Simulation summary

We ran MACE-MPA-0 (machine-learned potential) on a TaAu(110) slab (P4/mmm) (12.2 Å thick film) and found that its specific surface energy is 1.93 J m⁻². We ran MS-PBEl on a RuPt2Al4(10-11) slab (R-3m) (10.8 Å thick film) (remark: doubtful: it includes the strain energy of another functional's geometry) and found that its specific surface energy is 1.99 J m⁻². When the (10-10) surface of Sc2Ni3Zn (P63/mmc) (12.9 Å film) is calculated with HSE06 (remark: doubtful: it includes the strain energy of another functional's geometry), the specific surface energy is 1.76 J m⁻². When a NaCa3Bi2H(010) slab (Immm) (9.4 Å thick film) is calculated with r2SCAN, the specific surface energy is 0.69 J m⁻². We ran optB88-vdW on a Ba3LaAg4(110) slab (P4/mmm) (11.1 Å thick film) (remark: doubtful: it includes the strain energy of another functional's geometry) and found that its specific surface energy is 0.76 J m⁻². When a Co4PtNi8(100) slab (C2/m) (7.8 Å thick film) is calculated with r2SCAN, the specific surface energy is 2.54 J m⁻². We ran rMS-RPBEl on a Ni4Au2Si7(001) slab (C2/m) (7.5 Å thick film) (remark: doubtful: it includes the strain energy of another functional's geometry) and found that its specific surface energy is 1.86 J m⁻². We ran PBEsol on a magnesium cyanamide(110) slab (I-42d) (6.3 Å thick film) and found that its specific surface energy is 0.33 J m⁻². We ran HSE06 on an ordered AlP0.6As0.4(010) slab (Cm) (5.9 Å thick film) and found that its specific surface energy is 0.97 J m⁻². When a FePt5Zn4(110) slab (P4/mmm) (7.9 Å thick film) is calculated with r2SCAN, the specific surface energy is 1.89 J m⁻². We ran PBEsol on the (100) surface of Zr5GaSn2 (I4/mcm) (11.1 Å film) and found that its specific surface energy is 1.75 J m⁻². When a Fe5Pt4Pd(110) slab (P2/m) (4.6 Å thick film) is calculated with PBEsol, the specific surface energy is 2.17 J m⁻². When a HfTiMoNi(110) slab (F-43m) (8.8 Å thick film) is calculated with r2SCAN, the specific surface energy is 2.30 J m⁻². We ran HSE06 on a Pd4AgSn(100) slab (C2/m) (16.8 Å thick film) (remark: doubtful: it includes the strain energy of another functional's geometry) and found that its specific surface energy is 1.30 J m⁻². We ran PET-MAD-S 1.6 (machine-learned potential) on the (100) surface of SrScPt2Zn (I-4m2) (10.4 Å film) and found that its specific surface energy is 1.15 J m⁻². When a hexagonal Laves phase Be2Re(10-10) slab (7.5 Å thick film) is calculated with PBEsol, the specific surface energy is 3.94 J m⁻². We ran HSE06 on the (10-11) surface of PdAg3 (P63/mmc) (10.1 Å film) (remark: doubtful: it includes the strain energy of another functional's geometry) and found that its specific surface energy is 1.01 J m⁻². When a plutonium diantimonide(110) slab (Cmce) (8.6 Å thick film) is calculated with r2SCAN (remark: doubtful: it includes the strain energy of another functional's geometry), the specific surface energy is 0.46 J m⁻². We ran r2SCAN on a La2Ni2Ag(101) slab (P4/mbm) (11.8 Å thick film) and found that its specific surface energy is 1.10 J m⁻². We ran PBEsol on a MnFe2Co2(010) slab (Fmmm) (7.9 Å thick film) (remark: doubtful) and found that its specific surface energy is 2.69 J m⁻². When a Fe10Si(100) slab (C2/m) (14.9 Å thick film) is calculated with PBEsol, the specific surface energy is 3.22 J m⁻². When the (10-10) surface of KRhTe2 (P-3m1) (17.7 Å film) is calculated with TM (remark: doubtful: it includes the strain energy of another functional's geometry), the specific surface energy is 0.53 J m⁻². When a HfZrAs2S2(100) slab (Imm2) (3.6 Å thick film) is calculated with MACE-MPA-0 (machine-learned potential), the specific surface energy is 0.92 J m⁻². We ran PBEsol+SOC on a Ni2MnGa(100) slab (I4/mmm) (3.7 Å thick film) and found that its specific surface energy is 2.04 J m⁻².